Within PBEsol, K2SrSnBr6 in #146 is found to have a bulk modulus of 19 GPa.
Ba2GeNAs in #11 was studied in PET-MAD-S 1.6 (machine-learned potential), where its bulk modulus equals 44 GPa.
Co2Pt3Ni4 in #12 was studied in EAM (force field), where its bulk modulus equals 203 GPa.
Within PBEsol, KTlTe2 in #140 is found to have a bulk modulus of 19 GPa.
Within SevenNet-l3i5 (machine-learned potential), Ir2Cu2SO5 in #8 (remark: doubtful: it relaxed to a cell whose proportions differ from the given one's by over 8%) is found to have a bulk modulus of 85 GPa.
Within r2SCAN, Fe2P-type Pd2Ge is found to have a bulk modulus of 167 GPa.
TlSe-type KInS2 was studied in PET-OMAD-S (machine-learned potential), where its bulk modulus equals 25 GPa.
Within r2SCAN, Ti6Nb3Fe2Co in #65 (remark: doubtful) is found to have a bulk modulus of 146 GPa.